Within GW (G0W0 from r2SCAN), calcium ferrite-type CaAl<sub>2</sub>O<sub>4</sub> (space group Pnma) is found to have a calculated VBM–CBM gap of 8.4 eV. Sc<sub>4</sub>Co<sub>3</sub>Ni (space group P4/mmm) was studied in r²SCAN, where its Sc magnetic moment equals -0.30 Bohr magnetons and its Ni magnetic moment equals 0.48 Bohr magnetons. Within r2SCAN+rVV10, C<sub>22</sub>H<sub>18</sub> (space group P-1) is found to have an effective mass of electrons at an angle of 12° to [110] of 1.6 m_0, a conduction-band effective mass at 8° from the c axis of 1.9 m_0 and an electron mass in a direction 22° away from the perpendicular to the b–c plane of 6.2 m_0. CaSnTeO<sub>6</sub> (space group P312) was studied in r²SCAN, where its hole effective mass in the ab plane equals 8.8 m_0 and its effective hole mass along the crystallographic c axis equals 3.1 m_0. PtGeS<sub>4</sub> (space group C2/m) was studied in r2SCAN+rVV10, where its DOS effective mass m*<sub>DOS</sub> (holes) equals 1.7 m_0, its valence band effective density of states N<sub>v</sub> at 300 K equals 5.6e+19 cm^-3 and its splitting of the top two valence bands equals 0.17 eV. Within r2SCAN+rVV10, V<sub>3</sub>S<sub>2</sub> (space group I4/mmm) is found to have an average atomic basin volume of vanadium from Bader analysis of 11.5 Å3 and an average atomic basin volume of sulfur from Bader analysis of 20.1 Å3. Within r2SCAN shifted to the HSE06 gap, LiVOF<sub>4</sub> (space group P2<sub>1</sub>/c) is found to have a static refractive index n(0) of 1.71, a high-frequency dielectric constant of 2.94, a refractive index n (λ = 589 nm) of 1.75, a zero-frequency electronic birefringence Δn(0) of 0.121, a Δn at 589 nm of 0.130 and an Abbe number V<sub>d</sub> of 33. Within HSE06, Ni2Ge(BO3)2 (space group R-3) is found to have a calculated VBM–CBM gap of 4.0 eV. Ba<sub>3</sub>Pd<sub>4</sub>Al<sub>7</sub> (space group C2/m) was studied in r²SCAN, where its real part of the dielectric function at 633 nm equals -5.2 and its optical dielectric constant (imaginary part, 633 nm) equals 10. RaAm2Si2S8 (space group Cc) was studied in r2SCAN+rVV10, where its V/N equals 25 A^3/atom. BaAgAsSe<sub>3</sub> (space group C2/m) was studied in r2SCAN+rVV10, where its b-axis electron effective mass equals 0.32 m_0, its m<sub>e</sub>* along [101] equals 0.60 m_0 and its effective mass of electrons at an angle of 13° to [10−1] equals 1.2 m_0. Rh<sub>8</sub>SbTe<sub>2</sub> (space group Immm) was studied in r²SCAN, where its g(E<sub>F</sub>) equals 0.86 per eV per atom.